crystal & case & method & remark & ΔBE (Si 2p, same atom, with defect minus without) [eV] \\
\hline
SiO2 on Si(001) & Si atom (bonded to 1 H at 1.48 Å and 3 Si at 2.31 to 2.35 Å; bonded to the added H; 2.0 Å into the Si from the interface) at N on Si's site with added H (charge 0; 3.5 Å into the Si from the interface) in a stack & HSE06 ΔSCF & atoms' shifts narrowly missed their lab check; one small model of the interface; the frozen core made Si's shifts 12% too large in test molecules & -0.16 \\